First-principles data

The 193Ir Mössbauer spectrum of Zr3Ir2PdZnAl2 in Amm2 was studied in r2SCAN, where its ΔEQ(Ir) equals 6.51 mm/s, its iridium electric field gradient (Vzz) equals 42.1 ×10²¹ V/m² and its (Vxx − Vyy)/Vzz at the Ir site equals 0.14.
Within r2SCAN, Ir-193 Moessbauer spectrometry of IrPdZr4 in P4/mcc, no. 124 is found to have a ΔEQ(Ir) of -3.34 mm/s, an iridium electric field gradient (Vzz) of -21.7 ×10²¹ V/m² and a (Vxx − Vyy)/Vzz at the Ir site of 0.00.
The 197Au Mössbauer spectrum of Ag6AuSb in P-1 was studied in r2SCAN, where its ΔEQ(Au) equals 1.53 mm/s, its gold electric field gradient (Vzz) equals 14.4 ×10²¹ V/m² and its (Vxx − Vyy)/Vzz at the Au site equals 0.04.
Within r2SCAN, the 197Au Mössbauer spectrum of Mg8PdAu2 in Immm is found to have a ΔEQ(Au) of -0.48 mm/s, a gold electric field gradient (Vzz) of -4.00 ×10²¹ V/m² and a (Vxx − Vyy)/Vzz at the Au site of 0.88.
Within r2SCAN, Au-197 Moessbauer spectrometry of AuMg2Sc in P4mm, no. 99 is found to have a ΔEQ(Au) of -0.99 mm/s, a gold electric field gradient (Vzz) of -9.29 ×10²¹ V/m² and a (Vxx − Vyy)/Vzz at the Au site of 0.00.
Au-197 Moessbauer spectrometry of AuGeLa4O in Cmcm, no. 63 was studied in r2SCAN, where its ΔEQ(Au) equals 3.87 mm/s, its gold electric field gradient (Vzz) equals 36.5 ×10²¹ V/m² and its (Vxx − Vyy)/Vzz at the Au site equals 0.01.
Ir-193 Moessbauer spectrometry of Ir2Sn2Sr3 in Pbcm, no. 57 was studied in r2SCAN, where its ΔEQ(Ir) equals 4.64 mm/s, its iridium electric field gradient (Vzz) equals 26.2 ×10²¹ V/m² and its (Vxx − Vyy)/Vzz at the Ir site equals 0.98.
The 193Ir Mössbauer spectrum of Zr2TiIr2 in Immm was studied in r2SCAN, where its ΔEQ(Ir) equals -2.31 mm/s, its iridium electric field gradient (Vzz) equals -14.7 ×10²¹ V/m² and its (Vxx − Vyy)/Vzz at the Ir site equals 0.31.
Within r2SCAN, Au-197 Moessbauer spectrometry of AuCeZn in Pnma, no. 62 is found to have a ΔEQ(Au) of 3.69 mm/s, a gold electric field gradient (Vzz) of 34.8 ×10²¹ V/m² and a (Vxx − Vyy)/Vzz at the Au site of 0.01.
Au-197 Moessbauer spectrometry of AuInSe2 in P-42_1m, no. 113 was studied in r²SCAN+rVV10, where its ΔEQ(Au) equals -5.36 mm/s, its gold electric field gradient (Vzz) equals -49.6 ×10²¹ V/m² and its (Vxx − Vyy)/Vzz at the Au site equals 0.33.
Within r2SCAN, Ir-193 Moessbauer spectrometry of IrNi2Ru in I-4m2, no. 119 is found to have a ΔEQ(Ir) of -0.44 mm/s, an iridium electric field gradient (Vzz) of -2.87 ×10²¹ V/m² and a (Vxx − Vyy)/Vzz at the Ir site of 0.00.
Within r²SCAN+rVV10, Au-197 Moessbauer spectrometry of AuCuIn2Se4 in I-42m, no. 121 is found to have a ΔEQ(Au) of 0.14 mm/s, a gold electric field gradient (Vzz) of 1.29 ×10²¹ V/m² and a (Vxx − Vyy)/Vzz at the Au site of 0.00.
Ir-193 Moessbauer spectrometry of IrLa2Zn in Amm2, no. 38 was studied in r2SCAN, where its ΔEQ(Ir) equals 4.10 mm/s, its iridium electric field gradient (Vzz) equals 23.7 ×10²¹ V/m² and its (Vxx − Vyy)/Vzz at the Ir site equals 0.87.
Ir-193 Moessbauer spectrometry of IrY4 in I4/m, no. 87 was studied in r2SCAN, where its ΔEQ(Ir) equals 0.88 mm/s, its iridium electric field gradient (Vzz) equals 5.69 ×10²¹ V/m² and its (Vxx − Vyy)/Vzz at the Ir site equals 0.00.
Within r2SCAN, the 193Ir Mössbauer spectrum of BaIrIn3 in Pnma is found to have a ΔEQ(Ir) of -0.34 mm/s, an iridium electric field gradient (Vzz) of -2.02 ×10²¹ V/m² and a (Vxx − Vyy)/Vzz at the Ir site of 0.73.
Au-197 Moessbauer spectrometry of AuGa3Nb2 in P6_3/mmc, no. 194 was studied in r2SCAN, where its ΔEQ(Au) equals 0.68 mm/s, its gold electric field gradient (Vzz) equals 6.37 ×10²¹ V/m² and its (Vxx − Vyy)/Vzz at the Au site equals 0.00.
Within r2SCAN, Au-197 Moessbauer spectrometry of AuPt2Y2 in P4/mbm, no. 127 is found to have a ΔEQ(Au) of 2.94 mm/s, a gold electric field gradient (Vzz) of 27.7 ×10²¹ V/m² and a (Vxx − Vyy)/Vzz at the Au site of 0.00.
Within r²SCAN+rVV10, Au-197 Moessbauer spectrometry of AuIn2Te in Pmn2_1, no. 31 is found to have a ΔEQ(Au) of -2.13 mm/s, a gold electric field gradient (Vzz) of -20.1 ×10²¹ V/m² and a (Vxx − Vyy)/Vzz at the Au site of 0.04.
Ir-193 Moessbauer spectrometry of IrMo3Nb4 in Pmmm, no. 47 was studied in r2SCAN, where its ΔEQ(Ir) equals 3.62 mm/s, its iridium electric field gradient (Vzz) equals 23.3 ×10²¹ V/m² and its (Vxx − Vyy)/Vzz at the Ir site equals 0.23.
Au-197 Moessbauer spectrometry of AuNb2Ta8 in C2/m, no. 12 was studied in r2SCAN, where its ΔEQ(Au) equals 2.58 mm/s, its gold electric field gradient (Vzz) equals 24.2 ×10²¹ V/m² and its (Vxx − Vyy)/Vzz at the Au site equals 0.16.
Within r2SCAN, the 193Ir Mössbauer spectrum of IrZnIn4 in I4/mcm is found to have a ΔEQ(Ir) of -0.32 mm/s, an iridium electric field gradient (Vzz) of -2.05 ×10²¹ V/m² and a (Vxx − Vyy)/Vzz at the Ir site of 0.00.
Au-197 Moessbauer spectrometry of AuK4NaP2 in P6_3/mmc, no. 194 was studied in r²SCAN+rVV10, where its ΔEQ(Au) equals -6.45 mm/s, its gold electric field gradient (Vzz) equals -60.9 ×10²¹ V/m² and its (Vxx − Vyy)/Vzz at the Au site equals 0.00.
Ir-193 Moessbauer spectrometry of IIrO6Sr in P312, no. 149 was studied in r2SCAN, where its ΔEQ(Ir) equals 0.48 mm/s, its iridium electric field gradient (Vzz) equals 3.09 ×10²¹ V/m² and its (Vxx − Vyy)/Vzz at the Ir site equals 0.00.
Within r2SCAN, Au-197 Moessbauer spectrometry of Au2ScSn in Cmcm, no. 63 is found to have a ΔEQ(Au) of 1.37 mm/s, a gold electric field gradient (Vzz) of 12.5 ×10²¹ V/m² and a (Vxx − Vyy)/Vzz at the Au site of 0.48.
Within r2SCAN, Ir-193 Moessbauer spectrometry of Ga4IrNi2Sr in R-3m, no. 166 is found to have a ΔEQ(Ir) of -0.57 mm/s, an iridium electric field gradient (Vzz) of -3.71 ×10²¹ V/m² and a (Vxx − Vyy)/Vzz at the Ir site of 0.00.
Au-197 Moessbauer spectrometry of AuTi2Zr in Ama2, no. 40 was studied in r2SCAN, where its ΔEQ(Au) equals 0.16 mm/s, its gold electric field gradient (Vzz) equals 1.46 ×10²¹ V/m² and its (Vxx − Vyy)/Vzz at the Au site equals 0.50.
Au-197 Moessbauer spectrometry of AuPd2Sr6 in P-31m, no. 162 was studied in r2SCAN, where its ΔEQ(Au) equals 0.03 mm/s.
Within r2SCAN, Au-197 Moessbauer spectrometry of AuLa2Sn in Amm2, no. 38 is found to have a ΔEQ(Au) of 1.54 mm/s, a gold electric field gradient (Vzz) of 14.0 ×10²¹ V/m² and a (Vxx − Vyy)/Vzz at the Au site of 0.48.
Au-197 Moessbauer spectrometry of Au2Mg4Pd3 in C2/m, no. 12 was studied in r2SCAN, where its ΔEQ(Au) equals 1.50 mm/s, its gold electric field gradient (Vzz) equals 13.5 ×10²¹ V/m² and its (Vxx − Vyy)/Vzz at the Au site equals 0.53.
Ir-193 Moessbauer spectrometry of IrRhSc2 in P4/mmm, no. 123 was studied in r2SCAN, where its ΔEQ(Ir) equals -0.18 mm/s, its iridium electric field gradient (Vzz) equals -1.17 ×10²¹ V/m² and its (Vxx − Vyy)/Vzz at the Ir site equals 0.00.
Within r2SCAN, Au-197 Moessbauer spectrometry of AuCrSe3Sn in Cmcm, no. 63 is found to have a ΔEQ(Au) of -3.80 mm/s, a gold electric field gradient (Vzz) of -35.8 ×10²¹ V/m² and a (Vxx − Vyy)/Vzz at the Au site of 0.07.
Within r2SCAN, Au-197 Moessbauer spectrometry of AuGa2Nb in P4/mmm, no. 123 is found to have a ΔEQ(Au) of 2.71 mm/s, a gold electric field gradient (Vzz) of 25.6 ×10²¹ V/m² and a (Vxx − Vyy)/Vzz at the Au site of 0.00.